Simulation summary

According to PBEsol, cubic CsGeCl3 has an electron effective mass of 0.13 m_e.
According to PBE, GeSn2N4 (P21/m) (+1% biaxial strain in the (001) plane) has an electron effective mass of 0.10 m_e.
At the PBE level, orthorhombic Nb1 O10 Ta3 (Amm2) shows an electron effective mass of 0.88 m_e.
According to WC, orthorhombic Ge1 Na2 O3 (Cmc2_1) (+1.5% biaxial strain in the (001) plane) has an electron effective mass of 0.42 m_e.
At the PBEsol level, alpha-Ga4GeO8 (C2/m) shows an electron effective mass of 0.26 m_e.
At the PBEsol level, MgZnO2 (Cm) (-1% biaxial strain in the (001) plane) shows an electron effective mass of 0.26 m_e.
According to PBEsol, orthorhombic Cs2 Mn1 Se2 (Ibam) (on the lattice of Cs2MnTe2) has an electron effective mass of 0.22 m_e.
At the r2SCAN level, monoclinic Ge1 O7 Si1 Y2 (Cm) (-1% biaxial strain in the (010) plane) shows an electron effective mass of 0.49 m_e.